First-principles data

Ag (Im-3m), (100) surface by DFT-r2SCAN => work function 4.0 eV [experiment: Ag (phase not stated): work function = 4.43 eV (single crystal, (100) face, vacuum level relative to Fermi level)]
Ca7Ni12MoO32 (P1, No. 1) by r2SCAN+U => formation enthalpy -1.6 eV/atom
Pb7ZnZr8O24 (P1, No. 1) by B3LYP => atomic volume 15 Å³ per atom
holmium chromate (HoCrO4) (I41/amd, No. 141) by r2SCAN+rVV10 => density 6.04 g/cm^3, decomposition energy (negative if stable) 7 meV/atom
Li2Mg2Ag5 (I4/mmm, No. 139) by DFT-r2SCAN => density 6.59 g/cm^3, decomposition energy (negative if stable) 17 meV/atom, atomisation energy per atom 2.49 eV/atom, electronic density of states at the Fermi level N(E_F) 0.30 per eV per atom
PbCuAsS3 (Pmn21, No. 31), (110) surface plane by r2SCAN+rVV10 => valence band maximum below the vacuum level 5.3 eV
Cs3Ag3Bi2 (R-3m, No. 166) by DFT-r2SCAN => calculated energy band gap 1.4 eV
Mn3Co4Al (Im-3m, No. 229) by DFT-r2SCAN => bulk modulus B_0 202 GPa
La4Ti3O12 (R-3, No. 148) by r2SCAN+U => shear modulus 79 GPa, modulus of elasticity 204 GPa
AgMgInSe3 (C2221), (130) surface by r2SCAN+rVV10 => valence band maximum below the vacuum level 5.9 eV
Ba2La2O5 (Pnma, No. 62), (001) surface plane by DFT-r2SCAN (remark: perhaps lowered by a distortion) => surface energy per unit area 0.7 J/m^2
Nb6RhPd (Pm-3, No. 200), (100) surface plane by DFT-r2SCAN => surface energy per unit area 2.5 J/m^2
NaGdF4 (P1) by r2SCAN+U ΔSCF, scaled to measurement => estimated E_abs (Ce³⁺, lowest 4f→5d) 5.04 eV
CuCd2InS4 (I-42m, No. 121) by DFT-r2SCAN (remark: no self-trapped carrier was found) => E_ST(h⁺) 0.00 eV
La3Pt2 (R-3, No. 148), (0001) surface plane, slab: large by DFT-r2SCAN => CO adsorption energy (r2SCAN) -2.007 eV
WSb2O6 (P-1) by DFT-r2SCAN => bulk modulus B_0 54 GPa
Hf2GaSb3 (P-4m2, No. 115) by DFT-r2SCAN => bulk modulus B_0 101 GPa
Sc5ZrC4 (C2/m, No. 12), (131) surface plane by DFT-r2SCAN => surface energy per unit area 1.3 J/m^2
Hf2Rh3Cd (P4/mmm), (110) surface by DFT-r2SCAN => work function 4.4 eV
CoPt3Si8 (Pm-3m, No. 221) by DFT-r2SCAN => density 8.01 g/cm^3, decomposition energy (negative if stable) 13 meV/atom, atomisation energy per atom 5.35 eV/atom, electronic density of states at the Fermi level N(E_F) 0.15 per eV per atom
SrTi2Nb2O6 (P4/mmm, No. 123) by r2SCAN+U => atomic volume 12 Å³ per atom
AgMg2AlSe4 (I-42m, No. 121) by DFT-HSE06 => calculated direct band gap 2.90 eV, calculated band gap including spin-orbit coupling 2.82 eV, density 4.05 g/cm^3, decomposition energy (negative if stable) -2 meV/atom
chalcopyrite MgSnAs2 (I-42d) by r2SCAN+rVV10 => density 4.44 g/cm^3, decomposition energy (negative if stable) -24 meV/atom, atomisation energy per atom 3.25 eV/atom
InSb2Se (P-1, No. 2) by r2SCAN+rVV10 => energy cost of the most favourable interchange of two atoms of different species 1.33 eV